CoSi2 (cobalt disilicide), close-packed A-step edge (square microfacet) on the (111) face, C1 (fluorite), unreconstructed, vicinal plane: (335), terrace: 11.9 Å wide with a complete Si-Co-Si top layer, step: one layer high, edge: most stable in PBEsol at the centre of the chemical potential window, lowest coordination number: 5 (Si), excess over bulk and terraces: 1 Si per period, site: Si with coordination number 8 within 2.76 Å | GGA-PBEsol | displacement Δz from the ideal bulk site along the outward normal of the vicinal surface 0.05 Å | average bond length change relative to bulk 0.2 %